DFT results

crystal, space group, case, functional, result
Y4AsTe3, #65, -, r2SCAN+rVV10, bulk modulus 69 GPa
mercury zinc selenide (HgZn2Se3), #9, silver incorporated on the mercury sublattice (Ag(Hg)), "the study of a defect (r2SCAN+rVV10, against HSE06's band edges)", "ΔH_f of the defect at E_F = E_VBM + E_g/2 in its most favorable growth limit 0.35 eV; defect formation energy E_f (most stable site, E_F at mid-gap, growth conditions favoring the defect) 0.35 eV"
Ti4Zn2O, C2/m, -, DFT-PBEsol, heat of formation -0.93 eV per atom
Li2CuGa2 intermetallic, #166, (01-15) facet, "learned potential, on a structure that it relaxed and DFT didn't", "E_ads of CO (MLIP energy and geometry, no DFT relaxation) -0.33 eV"